NbOClBr2 (space group No. 5) by LDA -> mean electron effective mass 3.63 electron masses
FrLuO2 (space group No. 194) by r2SCAN -> mean electron effective mass 0.39 electron masses
Ag2Cu4AsPS8 (space group Pm) by LDA -> mean electron effective mass 0.15 electron masses
RbNa2BN2 (space group No. 139) by MS1 -> mean electron effective mass 0.41 electron masses